First-principles data

[r2SCAN+rVV10] amorphous Ta20.2Pb14.6O65.2 (remark: a learned potential made the glass): κ_min (Cahill-Pohl, 300 K) = 0.52 W/m-K, Cahill–Pohl κ_min(T → ∞) = 0.54 W/m-K, vL = 2.97 km/s, shear sound velocity = 1.58 km/s
[r2SCAN+rVV10] amorphous SbPSe (atomic ratio Sb:P:Se = 40:9:51) (remark: a learned potential made the glass): specific heat capacity in the harmonic approximation at 500 K = 0.267 J/(g K), specific heat capacity in the harmonic approximation at 600 K = 0.269 J/(g K)
[r2SCAN with HSE06's shift] amorphous AgGeSiTe (atomic ratio Ag:Ge:Si:Te = 13:10:46:31) (remark: a learned potential made the glass): refractive index n at λ = 1550 nm = 4.435
[r2SCAN+rVV10] amorphous Ga25.6In14.4O60 (remark: a learned potential made the glass): ε∞ = 3.93, static dielectric constant ε0 = 13.1